Computed values

Within DFT-PBE, α-lithium gallate (R-3m) is found to have a ρ_calc of 4.92 g cm⁻³, an energy relative to the most stable decomposition products of 71 meV per atom and a cohesive energy of 4.57 eV atom⁻¹. Experimentally, LiGaO2 (phase not stated) has a density of 4187 kg/m³ (single crystal, orthorhombic 2mm).
Within r2SCAN+rVV10, RbSrAs (P4/nmm) is found to have a shear modulus of 8 GPa and an elastic modulus of 22 GPa.
Within DFT-HSE06, Th₂O₂NH (P-4m2) is found to have a calculated energy gap of 3.47 eV.
Be₃BN₃ (P6₃/m) was studied in DFT-r2SCAN, where its net magnetization equals 0.00 μB per atom.